Simulation summary

crystal & space group & theory & density of states within about 0.2 eV of the Fermi energy [states/eV per atom] \\
\hline
Pd$_2$Ag$_3$ intermetallic & R$\bar{3}$m, #166 & LDA & 0.445 \\